Computed values

## grossular garnet Al₂Ca₃O₁₂Si₃
r²SCAN+U, at the ground state's structure results
estimated depth of the Ce³⁺ 5d level below the conduction band edge: 1.62 eV

## Sc2Zr5N8 (space group R-3m), (0001) surface
r2SCAN meta-GGA results
E_surf: 0.46 J m⁻²

## Co₃GaNi₂ (space group C2/m)
r2SCAN meta-GGA results
magnetization M: 0.99 μB/atom

## CdCu₂Ge₃S₈ (space group P2)
r2SCAN meta-GGA results
density: 3.99 g/cm^3
signed distance to the hull of all other phases (positive above): 36 meV/atom
E_coh: 3.57 eV/atom